Simulation summary

r2SCAN+rVV10 predicts that K2Nb3Se6 (Amm2) has an atomic volume of 24.2 Å3/atom. r²SCAN predicts that 3R-YCuO2 has a net magnetic moment μ of 0.00 μB per atom. r²SCAN predicts that Zr2Ni6Cu (C2/m) has a mass density of 8.64 g/cm^3, a signed distance to the hull of all other phases (positive above) of 29 meV per atom, an atomization energy per atom of 5.16 eV atom⁻¹ and a D(E_F) of 0.69 per eV per atom. r2SCAN+U+rVV10 gives KCo(C2H8N2)(CO3)2·H2O(010) surface (P2/c) (no spin) a surface energy σ of 0.20 J/m². r2SCAN+rVV10 gives La6UO12 (R-3) a mass density of 6.69 g/cm^3, a signed distance to the hull of all other phases (positive above) of -39 meV per atom and an atomization energy per atom of 7.22 eV atom⁻¹. the study of a defect (r2SCAN, against HSE06's band edges) predicts that an oxygen interstitial (O_i) in Pb4Zr3TiO12 (I4mm) has an E_form (mid-gap Fermi level, growth conditions favoring the defect) of 1.13 eV and an energy to form the interstitial from its elemental reservoir at a mid-gap Fermi level of 0.03 eV. r²SCAN gives Sc3Pd2Hg3 (P-62m) a mass density of 9.98 g/cm^3, a signed distance to the hull of all other phases (positive above) of 6 meV per atom, an atomization energy per atom of 3.37 eV atom⁻¹ and a D(E_F) of 0.58 per eV per atom. HSE gives CsPaO3 (Pm-3m) a calculated E_g^dir of 4.93 eV. r2SCAN+rVV10 predicts that BaSn3O4 (P2_1/c) has an atomic volume of 20.7 Å3/atom. r²SCAN predicts that the (102) surface of MnFeAl2 (Pmmm) has a surface energy σ of 1.90 J/m². r²SCAN predicts that beta-NbPd3(010) surface has a workfunction of 4.77 eV. r²SCAN predicts that CdNi2TeO6 (R3) has a net magnetic moment μ of 0.00 μB per atom. HSE06 with spin-orbit coupling where it matters, at 300 K predicts that Ba3Si2As4 (C2/c) has a m*_DOS,h (HSE06) of 2.59 m_e. r2SCAN+rVV10 predicts that the (010) surface of Ag4TeSe2 (P1) has a surface energy σ of 0.50 J/m². r2SCAN with independent particles and HSE06's gap, at 589 nm predicts that Cu16Cd7ZnSi8S32 (Cm) (gap: HSE06, wavelength: 589, thickness: 500) has a n at 589 nm (for ħω < direct E_g) of 2.60 and a birefringence Δn at 589 nm for a photon energy below the direct gap of 0.063. r2SCAN+rVV10 predicts that Rb2LiDyBr6 (Fm-3m) has a mass density of 4.27 g/cm^3 and a signed distance to the hull of all other phases (positive above) of 11 meV per atom. r²SCAN gives Cu2IrO5 (C2/c) an atomic volume of 10.3 Å3/atom. r²SCAN gives CaHfN2 (I41/amd) a net magnetic moment μ of 0.00 μB per atom. r2SCAN+U+rVV10 predicts that Ba16CaMn7I48 (P-1) (remark: the magnetic order is undecided) has a site magnetic moment (max.) of 4.61 μB, a spontaneous magnetization of 0.02 T and a min(E_non-FM) − E_FM of -1 meV per magnetic atom. r²SCAN predicts that Cu11Al9 (P2/m) has an atomic volume of 13.5 Å3/atom. r²SCAN gives La2Pt3GaSi4(100) surface (P-4m2) (remark: on the LaPtGaSi2 side of (100), with the saddle 0.43 eV below the gas) an E_a(H2S(g) dissociative adsorption, r2SCAN) of 0.00 eV. r²SCAN gives Ba3CaSn2O6(11-22) surface (P-3m1) a surface energy σ of 0.75 J/m². r2SCAN+U predicts that Mg2V3O9 (Cc) has an E_form of -2.54 eV atom⁻¹. r²SCAN predicts that Ba8Ti3Nb4O24 (P-3m1) has an elastic shear modulus of 69 GPa and an E of 176 GPa.